- Ca4 Se3 Sr2 Te3 (C2/m): r2SCAN+D3(BJ) (remark: doubtful: it includes the strain energy of another functional's geometry) enthalpy of mixing ΔH_mix from the Immm end members SrCa2Te3 and SrCa2Se3 25.68 meV/atom